compound & space group & functional & result \\
\hline
Nb12PdIn3 & Pmmm & r2SCAN & unscreened plasma energy of free electrons 2.67 eV; least unscreened plasma energy over polarisations 2.04 eV; lowest plasmon 18.82 eV; plasmonic quality −ε1/ε2 at 633 nm 0.27; sunlight absorbed by an opaque piece 35 %; daylight through a 10 nm film 18 % \\
AuNb$_2$S$_6$ & C2/m & r²SCAN+rVV10 & unscreened plasma energy of free electrons 2.12 eV; least unscreened plasma energy over polarisations 0.55 eV; lowest plasmon 21.02 eV; interband onset 0.37 eV; sunlight absorbed by an opaque piece 65 %; daylight through a 10 nm film 44 % \\
Ba$_2$PtAu$_6$Bi & C2/m & r2SCAN & unscreened plasma energy of free electrons 2.86 eV; least unscreened plasma energy over polarisations 2.32 eV; plasmonic quality −ε1/ε2 at 633 nm 0.31; sunlight absorbed by an opaque piece 42 %; daylight through a 10 nm film 31 %; width of hyperbolic range 0.00 eV \\
ScWCr$_4$ & F-43m & r2SCAN & unscreened plasma energy of free electrons 4.49 eV; lowest plasmon 10.58 eV; sunlight absorbed by an opaque piece 37 %; daylight through a 10 nm film 9 %; mean interband ε2 from 800 to 2500 nm 30 \\
Y$_6$SbP$_2$S$_3$ & C2/m & r2SCAN & unscreened plasma energy of free electrons 3.88 eV; least unscreened plasma energy over polarisations 3.16 eV; lowest plasmon 1.68 eV; width of clear window above plasmon 0.00 eV; sunlight absorbed by an opaque piece 54 %; daylight through a 10 nm film 69 % \\
Ta$_2$RhPt & I4/mmm & r2SCAN & unscreened plasma energy of free electrons 6.94 eV; least unscreened plasma energy over polarisations 6.84 eV; lowest plasmon 14.07 eV; sunlight absorbed by an opaque piece 37 %; daylight through a 10 nm film 14 %; width of hyperbolic range 0.00 eV \\
HfRh$_6$Sb & P4/mmm & r2SCAN & unscreened plasma energy of free electrons 4.56 eV; least unscreened plasma energy over polarisations 4.36 eV; lowest plasmon 10.38 eV; plasmonic quality −ε1/ε2 at 633 nm 0.10; sunlight absorbed by an opaque piece 36 %; daylight through a 10 nm film 13 % \\
MgPd$_6$Au$_5$ & Cmmm & r2SCAN & unscreened plasma energy of free electrons 5.30 eV; least unscreened plasma energy over polarisations 5.23 eV; plasmonic quality −ε1/ε2 at 633 nm 0.53; sunlight absorbed by an opaque piece 36 %; daylight through a 10 nm film 28 %; width of hyperbolic range 0.00 eV \\
Cu$_2$AsS$_4$ & I-42m & r2SCAN & unscreened plasma energy of free electrons 2.38 eV; least unscreened plasma energy over polarisations 2.29 eV; lowest plasmon 19.33 eV; sunlight absorbed by an opaque piece 72 %; daylight through a 10 nm film 69 %; width of hyperbolic range 0.00 eV \\
Nb2Ru2Zn & Cmcm & r2SCAN & unscreened plasma energy of free electrons 3.48 eV; least unscreened plasma energy over polarisations 2.59 eV; lowest plasmon 15.65 eV; sunlight absorbed by an opaque piece 41 %; daylight through a 10 nm film 12 %; width of hyperbolic range 0.00 eV \\
Zr6NiSi2 & P-62m & r2SCAN & unscreened plasma energy of free electrons 3.13 eV; least unscreened plasma energy over polarisations 2.16 eV; lowest plasmon 17.07 eV; sunlight absorbed by an opaque piece 42 %; daylight through a 10 nm film 22 %; width of hyperbolic range 0.00 eV \\
La$_4$CNF$_2$ & P2/m & r2SCAN & unscreened plasma energy of free electrons 4.02 eV; least unscreened plasma energy over polarisations 2.97 eV; lowest plasmon 11.54 eV; plasmonic quality −ε1/ε2 at 633 nm 0.27; sunlight absorbed by an opaque piece 48 %; daylight through a 10 nm film 70 % \\
Sr3Si5 & Cmcm & r2SCAN & unscreened plasma energy of free electrons 2.43 eV; least unscreened plasma energy over polarisations 2.26 eV; lowest plasmon 13.08 eV; sunlight absorbed by an opaque piece 57 %; daylight through a 10 nm film 35 %; width of hyperbolic range 0.00 eV \\
Y$_5$Mg$_4$Ru$_4$ & I4/m & r2SCAN & unscreened plasma energy of free electrons 2.79 eV; least unscreened plasma energy over polarisations 2.54 eV; lowest plasmon 10.09 eV; plasmonic quality −ε1/ε2 at 633 nm 0.25; sunlight absorbed by an opaque piece 38 %; daylight through a 10 nm film 20 % \\
MgRuSi$_2$ & Cmcm & r2SCAN & unscreened plasma energy of free electrons 2.25 eV; least unscreened plasma energy over polarisations 2.06 eV; lowest plasmon 19.76 eV; sunlight absorbed by an opaque piece 53 %; daylight through a 10 nm film 28 %; width of hyperbolic range 0.00 eV \\
Ba$_2$CaPd$_4$Sb$_3$ & P-4m2 & r²SCAN+rVV10 & unscreened plasma energy of free electrons 3.13 eV; least unscreened plasma energy over polarisations 2.36 eV; lowest plasmon 11.99 eV; sunlight absorbed by an opaque piece 54 %; daylight through a 10 nm film 46 %; width of hyperbolic range 0.00 eV \\